1. Ti2AlSn (#123), neutral aluminum-on-tin antisite (AlSn), 32-atom cell: r²SCAN+rVV10 density of states within about 0.4 eV of the Fermi energy 0.683 states/eV per atom
2. MoIrCo3Ni3 (#115), neutral vacancy on the molybdenum sublattice (VMo), 32-atom cell, from the pure elements: r²SCAN+rVV10 ΔEf 1.48 eV